First-principles data

orthorhombic NiIr2 (Immm, #71), dilute Hf solute
functional: r2SCAN meta-GGA
solution energy of Hf on the Ni site: -1.32 eV
ΔH_sol(Hf on Ni site) at saturation: 2.07 eV
misfit volume of substitutional hafnium on the nickel sublattice: 9.5 Å^3
solute–vacancy binding energy of Hf substituting for Ni: -0.05 eV